DFT results

H2O2 adsorbed on bare CoSi2(111), ending in a Si-Co-Si trilayer, coverage 0.91 per nm², reacted: split into OH (on Si) and OH (on Co and Si), 1 O-O bond opened by rev-vdW-DF2 (remark: not checked against measurements; other products may be lower) => reactive chemisorption energy, gas-phase reference (negative = exothermic) -5.15 eV
α-MgPd3 (I4/mmm), r2SCAN structure by r2SCAN+SOC => v<sub>F</sub> (Fermi-surface average) 4.62 ×10⁵ m/s
Ga<sub>2</sub>O<sub>3</sub> in the amorphous phase, O atom (bonded to 3 Ga; 3.49 Å from the defect) at an O vacancy (charge +2; the missing O was bonded to 3 Ga; nearest metals Ga at 1.7 Å, Ga at 2.0 Å, Ga at 2.0 Å, Ga at 3.0 Å and Ga at 3.5 Å) by HSE06 on r2SCAN geometries (remark: such values missed their lab check; a learned potential made the glass; includes a lasting rearrangement of the glass) => nuclear quadrupole coupling constant C_Q of ¹⁷O 5.98 MHz
Si2H6 adsorbed on Ni/Si-terminated NiSi(111) precovered with 1.9 acac per nm², 1.54 nm² cell, acac: acetylacetonate by RPBE//rev-vdW-DF2 (remark: the same calculation in rev-vdW-DF2 missed its lab check on clean surfaces) => surface binding energy of the adsorbate, E<sub>b</sub> (negative if bound) 0.27 eV
zinc blende GaN doped with 4.17% B on the cation sites, 0 GPa, Ga<sub>46</sub>B<sub>2</sub>N<sub>48</sub> quasirandom supercell, single configuration by GGA-PBEsol (remark: not checked against measurements) => relative energy with respect to the wurtzite phase 8.9 meV per formula unit
wurtzite AlN with Er on 4.17% of the cation sites, stress-free, one quasi-random Al46Er2N48 cell, uniform polarization reversal through the layered hexagonal structure by GGA-PBEsol (remark: the same calculation in r2SCAN+rVV10 missed its lab check; real films switch at far lower fields) => forward intrinsic coercive field (maximum-slope estimate from the switching path) 26.3 MV/cm, backward intrinsic coercive field (maximum-slope estimate from the switching path) 26.2 MV/cm
F-terminated Si(111) with one F per top-layer Si atom, etch step F2(g) → F (on a further Si) + F (on its neighbour Si and a further Si), with the surface's Si-Si parted (the first reaction of F2 near the Si-Si back bond of (*Si)2SiF2; once the site has reacted with 1 F2), in-plane supercell area: 1.15 nm2 by RPBE//r2SCAN+rVV10 (remark: not checked against measurements; an adsorbed atom starts beneath the surface) => reactant adsorption energy before reaction (negative means binding) 0.09 eV, energy of reaction, separated reactants to product -4.53 eV
gaseous SiMe2(tBu), name: (tert-butyl)dimethylsilicon by PBE0-D3(BJ)//ωB97X-D3(BJ) (remark: this method's mean absolute error is over its lab check's limit) => EA_ad 0.84 eV